Simulation summary

compound	symmetry	case	theory	remark	magnetic moment [μB/atom]
tetragonal manganese mononitride (MnN)	I4/mmm	ε$_{biax}$ = +2% in the (100) plane, all other strains zero	DFT (LDA)	-	0.00
Co7Ni	Fm-3m	-	PBEsol+SOC	-	1.50
orthorhombic Cr$_{5}$Ru$_{3}$	Cmmm	-	DFT-PBEsol	-	0.01
monoclinic Nb$_{2}$MnSe$_{4}$	C2/m	FM spin arrangement	HLE17	-	0.66
tetragonal Pd$_{2}$Pt$_{3}$Ni$_{2}$	I4mm	constrained to the Co$_{2}$Pt$_{3}$Ni$_{2}$ lattice	HISS	-	0.55
tetragonal MnCo$_{2}$PtNi$_{4}$	P4/mmm	-	DFT-r2SCAN	-	1.32
rhombohedral FeAu	R$\bar{3}$m	FM spin arrangement	WC	-	1.42
tetragonal La$_{2}$Rh$_{4}$FeSb$_{3}$	P$\bar{4}$m2	-	AM05	-	0.31
TlInMnSnI6	R3	-	LAK	-	0.50
P3-type NaVS$_{2}$	-	-	DFT (LDA)	not the ground state	0.49
orthorhombic Mo$_{3}$Pt$_{3}$Co$_{2}$	Pmm2	sheared by +3% between the [001] and [100] axes	DFT-PBEsol	-	0.36
CoNi3Al2	Pmmm	spins parallel	DFT-PBEsol	-	0.31